Calculated properties

Task: estimate the PET-OMat-S (machine-learned potential) result for a neutral As vacancy in WMoP3As [Cm] (36-atom cell, from the pure elements).
Answer: energy of formation 1.3 eV

Task: estimate the r²SCAN result for As_W^0 in tantalum tungsten arsenide (TaWAs4) [Cm] (36-atom cell, chemical potentials of the pure elements) (remark: doubtful: it includes the strain energy of another functional's geometry).
Answer: energy of formation 1.8 eV

Task: estimate the PET-MAD-S 1.6 (machine-learned potential) result for V_Sc^0 (next to 4 Al, 3 Cu and 1 Ir) in intermetallic Sc4IrCuAl2 [R-3m] (biaxial ε_∥ = +0.5% in (0001) ({111} in cubic indices), 32 atoms/cell, μ_i from the pure elements).
Answer: energy of formation 1.9 eV

Q: What does SevenNet-0 (machine-learned potential) give for V_N^0 (6-fold site) in Hf2MgN3I [P4/mmm] (28-atom cell, chemical potentials of the pure elements)?
A: The energy of formation is 3.2 eV.

Q: What does PET-OMat-S (machine-learned potential) give for Lu_Re^0 in intermetallic LuReNiAl [F-43m] (32-atom cell, chemical potentials of the pure elements)?
A: The energy of formation is -0.6 eV.

Task: estimate the PBEsol result for V_Si^0 in CaF2-type CoSi2 (24-atom supercell, Co-rich conditions).
Answer: energy of formation 2.0 eV

Q: What does PBEsol give for V_Li^0 in rocksalt LiCl (32-atom supercell, Li-rich conditions)?
A: The energy of formation is 4.8 eV.

Q: What does SevenNet-l3i5 (machine-learned potential) give for V_Ta^0 (site 2 of 3) in hafnium tantalum carbide (HfTa2C3) [P2/m] (24-atom cell, chemical potentials of the pure elements)?
A: The energy of formation is 4.9 eV.

Q: What does PBEsol give for V_In^0 in zincblende InAs (32-atom supercell, In-rich conditions)?
A: The energy of formation is 3.4 eV.

Task: estimate the r2SCAN+rVV10 result for a neutral W-on-S antisite (site 2 of 6) in W2MoS6 [Cm] (36-atom cell, from the pure elements) (remark: doubtful: it includes the strain energy of another functional's geometry).
Answer: energy of formation 6.3 eV

Q: What does r²SCAN give for As_Al^0 (next to 1 As and 3 Bi) in Al2AsBi [P3m1] (36-atom cell, chemical potentials of the pure elements) (remark: doubtful: it includes the strain energy of another functional's geometry)?
A: The energy of formation is 1.4 eV.

Task: estimate the PET-OMat-S (machine-learned potential) result for V_Co^0 in beta-Co (27-atom cell, chemical potentials of the pure elements).
Answer: energy of formation 1.8 eV
Experimentally, Co (fcc, Fm-3m) has a vacancy formation energy of 1.25 eV (polycrystal, 833 to 1333 K, inferred from quenched-in internal friction, attribution to single vacancies uncertain, quenching).

Q: What does rev-vdW-DF2 give for Ru_Pt^0 in intermetallic Ru3Pt [Imm2] (36-atom supercell, Ru-rich conditions) (remark: doubtful: it includes the strain energy of another functional's geometry)?
A: The energy of formation is -0.2 eV.

Task: estimate the PBE result for Sb_Mn^0 in C1b PtMnSb (24-atom cell, chemical potentials of the pure elements).
Answer: energy of formation 0.8 eV

Task: estimate the PBE+D3(BJ) result for Ge_Mg^0 in MgGeO3 [C2/m] (30-atom cell, chemical potentials of the pure elements) (remark: doubtful: it includes the strain energy of another functional's geometry).
Answer: energy of formation 4.7 eV

Task: estimate the PET-OMat-S (machine-learned potential) result for a neutral C vacancy in Si2CGe [P-4m2] (32-atom cell, from the pure elements).
Answer: energy of formation 0.6 eV

Task: estimate the PET-OMAD-S (machine-learned potential) result for V_Zr^0 in ordered Hf0.25Zr0.5Ti0.25N [P4/mmm] (32-atom cell, chemical potentials of the pure elements).
Answer: energy of formation 3.7 eV

Q: What does SevenNet-l3i5 (machine-learned potential) give for V_O^0 in barium lanthanum tantalum oxide (Ba2LaTaO6) [R-3] (30-atom cell, chemical potentials of the pure elements)?
A: The energy of formation is 6.2 eV.

Task: estimate the PBE result for V_Sb^0 (next to 1 Al and 3 Ga) in gallium aluminum antimonide (GaAl2Sb3) [P3m1] (24-atom cell, chemical potentials of the pure elements).
Answer: energy of formation 2.7 eV

Task: estimate the PBEsol result for V_Cu^0 in intermetallic IrCoCuAl3 [P4mm] (24-atom cell, chemical potentials of the pure elements).
Answer: energy of formation 0.6 eV

Task: estimate the r²SCAN result for V_Cd^0 in cubic perovskite CdCsF3 (40-atom cell, chemical potentials of the pure elements) (remark: doubtful).
Answer: energy of formation 7.9 eV

Task: estimate the r²SCAN result for V_Hf^0 (site 2 of 2) in ordered Hf0.6Zr0.4N [C2/m] (30-atom cell, chemical potentials of the pure elements) (remark: doubtful).
Answer: energy of formation 2.1 eV

Q: What does PBEsol give for V_Fe^0 in B2 TiFe (32-atom supercell, Ti-rich conditions)?
A: The energy of formation is 0.9 eV.

Q: What does AM05 give for Li_Na^0 in ordered Na0.5Li0.5TaO3 [R3] (40-atom cell, chemical potentials of the pure elements) (remark: doubtful: it includes the strain energy of another functional's geometry)?
A: The energy of formation is -0.2 eV.